Calculated properties

Within r2SCAN+rVV10, the reaction Si-H* + Si2Cl6 → Si-Si(SiCl3)Cl2* + HCl (ligand exchange on a hydrogen-ended surface; SiCl3 = trichlorosilyl) on Si(110), with one H on each top Si atom (1.25 nm² cell) is found to have a ΔZPE‡ relative to the adsorbed pre-reaction complex of -0.09 eV, a change in zero-point energy from the separated reactants to the transition state of -0.08 eV, a vibrational zero-point contribution to the adsorption energy ΔE_ads in the pre-reaction complex of 0.01 eV and a zero-point energy correction to the reaction energy (separated reactants to separated products) of -0.05 eV.

The reaction ZrCp(NMe2)3 → Zr(C5H5)(NMe2)2* + NMe2* (dissociative adsorption) on clean α-quartz SiO2(0001) terminated with Si–O–Si bridges (simulation cell of area 1.44 nm²) was studied in r2SCAN+rVV10 (remark: the saddle may be that of another motion), where its ΔZPE‡ relative to the adsorbed pre-reaction complex equals 0.02 eV and its change in zero-point energy from the separated reactants to the transition state equals 0.03 eV.

The etch step (*N)SiF3 + HF(g) → *NH + SiF4(g) (HF breaking the last Si-N back bond; once the site has reacted with 2 HF) on F/NH-terminated β-Si3N4(0001) (6.0 F/nm², 6.0 NH/nm²) (in-plane cell area of 1.50 nm²) was studied in r2SCAN+rVV10, where its vibrational zero-point correction to ΔE‡ with respect to the pre-reaction adsorption complex equals -0.06 eV, its ΔE_ZPE of the transition state vs. separated reactants equals 0.00 eV, its ZPE(adsorbed reactant state) − ZPE(separated reactants) equals 0.06 eV and its zero-point energy correction to the reaction energy from separated reactants to separated products equals 0.08 eV.

Within r2SCAN+rVV10, the etch step *GaCl + HF(g) → *GaCl-F + H (on 1 N) (HF splitting its H-F bond) on GaN(0001) at θ(Cl) = 0.75 ML with respect to top-layer Ga (initial bond lengths at one Ga site: Ga–N 1.94, 1.95, 1.97 Å, Ga–Cl 2.17 Å, cell area 1.05 nm²) (remark: the polar slab has an unscreened field; the saddle covers only a later part of the step) is found to have a change in zero-point energy from the adsorbed state to the transition state of -0.07 eV and a ZPVE correction to the saddle-point energy relative to isolated reactants of -0.01 eV.